First-principles data

| Crystal | Case | Functional | Remark | log10(r<sub>net</sub> / s⁻¹) per site at 150 °C, competing reactions neglected | log10(r<sub>net</sub> / s⁻¹) per site at 250 °C, competing reactions neglected | log10(r<sub>net</sub> / s⁻¹) per site at 350 °C, competing reactions neglected | log10(r<sub>net</sub> / s⁻¹) per site at 450 °C, competing reactions neglected |
|---|---|---|---|---|---|---|---|
| hydroxylated m-HfO<sub>2</sub>(-111) (2.3 terminal OH/nm², 2.3 bridging OH/nm²) | reaction Ru(dmbd)(CO)3 → RuC9H10O3* (in which the surface's O-H bond parts; Ru(dmbd)(CO)3 = tricarbonyl(2,3-dimethylbutadiene)ruthenium), 1.31 nm² surface unit cell, gas-phase pressure of 10 Pa | transition-state theory on rev-vdW-DF2//r2SCAN+rVV10 | this method missed its lab check on sticking probabilities; the product can fall back, so it assumes a further step that takes 1 s | -9.7 | -11.0 | -11.8 | -12.4 |